According to mBEEF, ordered Sn0.25Ge0.75S0.25Te0.25Se0.5 (Amm2) (remark: doubtful: it includes the strain energy of another functional's geometry) has an E$_f$ of -0.09 eV per atom. At the r2SCAN level, Li2YScTe4 (Imma) shows a hole effective mass m$_h$* harmonically averaged over directions of 0.362 m_e and a relative energy E$_{rel}$ (reference: P2/m ordering) of -0.206 meV/atom.